With DFT (r2SCAN), we obtain for an In atom (bonded to 5 O; to 4 O without the defect; 2.65 Å from the defect) at interstitial H (charge -1; as a hydroxyl; nearest metals Zn at 2.4 Å, In at 2.7 Å, In at 2.8 Å, Zn at 2.9 Å and In at 2.9 Å) in amorphous InGaZnO4 of low density (4.75 g/cm³) (remark: not checked against measurements; a learned potential made the glass; metals trap two of the electrons, and in HSE06 such forms are almost never as stable as charge +1; includes a lasting rearrangement of the glass; without the cell's charged background, about 0.2 eV higher per unit of positive charge; with the core hole its sign may differ) an In 1s binding energy shift without final-state effects, relative to the In average in the defect-free film of 0.00 eV and an In 1s BE shift (initial state only, same atom, defective minus pristine) of -0.22 eV.